Computed values

When hexagonal GaN (P63mc) with Mn substituting for 2.78% of the Ga atoms (1.2×10²¹ cm⁻³) (periodic array of neutral dopants, at the undoped r2SCAN lattice, site symmetry 3m, no spin-orbit coupling) is calculated with LAK on r²SCAN geometries (remark: not checked against measurements), the Mn share of the CB edge is 0.5 % and the conduction band edge spin splitting (minority minus majority) is 0.020 eV.